| formula | symmetry | case | theory | result |
|---|---|---|---|---|
| tetragonal CuAuZnGeTe₄ | #82 | - | r²SCAN | average volume per atom 29 Å³/atom |
| β-InSe | P63/mmc | +1% uniaxial strain along [11-20] | LDA | average volume per atom 29 Å³/atom |
| rhombohedral LuGaAl₂Se₆ | #160 | - | GGA-PBEsol | minimum optical phonon frequency ω_min at the Γ point (imaginary modes negative) 15.49 cm-1 |
| tetragonal SbSO | #139 | under uniaxial strain of -2% in the [110] direction | PET-MAD-S 1.6 (machine-learned potential) | strain-induced change in total energy 4.219 meV/atom; stress along the uniaxial loading direction (positive for tension) -3.833 GPa |